Computed values

crystal & symmetry & method & result \\
\hline
RbFr$_2$Sb & F$\bar{4}$3m, no. 216 & r2SCAN+rVV10 & formation enthalpy -0.50 eV/atom \\
Nb$_5$CrO$_6$ & P4/mmm, no. 123 & r²SCAN & volume per atom 12.2 A^3/atom \\